crystal  space group  system  functional  remark  net spin magnetization integrated over the cell [μB]  highest spin moment of any atom [μB]
Y$_{2}$PTe  P6$_{3}$/mmc  dysprosium substituting for yttrium (DyY), on 1 of 16 sublattice sites  HISS  -  7.531  5.084
Li$_{2}$SnGeS$_{4}$  Cm  gallium substituting for tin (GaSn), on 1 of 4 sublattice sites  PBEsol  doubtful  0.333  0.078
α-strontium metasilicate  -  potassium substituting for strontium (KSr) (site 2 of 2), on 1 of 6 sublattice sites  r²SCAN  -  1  0.102
Cu$_{2}$SnCl$_{6}$  -  palladium substituting for copper (PdCu) in a sheet, on 1 of 8 sublattice sites  r²SCAN  doubtful: the moment doesn't fit the electron count, so bands are partly filled on this k-mesh  1.145  0.818